Computed values

| Crystal | Case | Theory | Result |
|---|---|---|---|
| gaseous MoCl4(OH) | name: tetrachloro(hydroxo)molybdenum | ωB97M-V//ωB97X-D3(BJ) | Mo 4d component of the MO hosting the attached electron after geometry relaxation of the anion 65 %; Cl 3p component of the MO hosting the attached electron after geometry relaxation of the anion 32 %; √⟨r²⟩ of the excess-electron orbital at the anion's equilibrium structure 1.7 Å |
| gaseous Mo(EtCp)(CO)2 | name: dicarbonyl(ethylcyclopentadienyl)molybdenum | ωB97M-V//ωB97X-D3(BJ) | Mo 4d component of the MO hosting the attached electron after geometry relaxation of the anion 65 %; C 2p component of the MO hosting the attached electron after geometry relaxation of the anion 22 %; O 2p component of the MO hosting the attached electron after geometry relaxation of the anion 9 %; √⟨r²⟩ of the excess-electron orbital at the anion's equilibrium structure 1.9 Å |
| gaseous MoO(NMe2)2 | name: bis(dimethylamido)oxomolybdenum | ωB97M-V//ωB97X-D3(BJ) | Mo 4d component of the MO hosting the attached electron after geometry relaxation of the anion 68 %; Mo 5s component of the MO hosting the attached electron after geometry relaxation of the anion 25 %; √⟨r²⟩ of the excess-electron orbital at the anion's equilibrium structure 1.7 Å |
| gaseous MoO2Cl2(SMe2) | name: dichloro(dimethyl sulfide)dioxomolybdenum | ωB97M-V//ωB97X-D3(BJ) | Mo 4d component of the MO hosting the attached electron after geometry relaxation of the anion 61 %; O 2p component of the MO hosting the attached electron after geometry relaxation of the anion 20 %; Cl 3p component of the MO hosting the attached electron after geometry relaxation of the anion 12 %; excess-electron orbital weight outside the occupied free-atom shells (relaxed anion) 5 %; √⟨r²⟩ of the excess-electron orbital at the anion's equilibrium structure 1.6 Å |